Computed values

HSE06+D3(BJ) gives an interstitial H atom close to the interface of amorphous HfO₂ with single-layer WS₂ (4.3 Å into the amorphous HfO2 from interface 1, bonded to 1 Hf + 1 O at charge +1, bonded to 2 Hf at charge -1, Fermi level at the VBM of monolayer WS2, against H2 molecules) (remark: one site in one model; its depth differs with its charge; not checked against measurements) an E^f (q = -1) of 2.91 eV. r²SCAN+rVV10 gives the short-circuited Au/PbZr₀.₅Ti₀.₅O₃/Au heterostructure (tetragonal P4mm film, all layers (001)-oriented) (17 cation planes thick, ending in PbO, ordered alloy, fcc Au strained to fit the film, abrupt single-domain model, planes counted from the interface that the polarization points away from) (remark: not checked against measurements) an out-of-plane polar cation–anion displacement in cation layer 13 of 0.41 Å, an out-of-plane polar cation–anion displacement in cation layer 14 of 0.31 Å, an out-of-plane polar cation–anion displacement in cation layer 15 of 0.40 Å, an out-of-plane polar cation–anion displacement in cation layer 16 of 0.32 Å and an out-of-plane polar cation–anion displacement in cation layer 17 of 0.36 Å. LDA gives ZrO₂ in the tetragonal P42/nmc structure with Zn replacing 3.12% of the cations, charge-balanced by vacancies on 1.56% of the O sites (Zr₃₁ZnO₆₃ SQS supercell, one configuration, matched to the polar phase's (111) plane at +2% biaxial strain, own lowest-energy orientation) (remark: the same calculation in r2SCAN+rVV10 missed its lab check; the tetragonal cell is distorted, and is tetragonal only on average) a total energy difference with respect to the Pca2_1 ferroelectric film of -8.8 meV per formula unit. r²SCAN+rVV10//rev-vdW-DF2 predicts that RhO(hfac)/Rh(100) (hfac: hexafluoroacetylacetonate) (remark: the same calculation in rev-vdW-DF2 missed its lab check) has a formation energy (reference states: Rh(s), H₂O(g), CH₄(g), HF(g), H₂(g)) of 8.92 eV.